Within r2SCAN meta-GGA, tetragonal Cs2VOF5 (I4mm) is found to have a distance between the nearest vanadium and oxygen atoms of 1.61 angstrom, a distance between the nearest vanadium and fluorine atoms of 1.84 angstrom and a distance between the nearest cesium and fluorine atoms of 3.16 angstrom.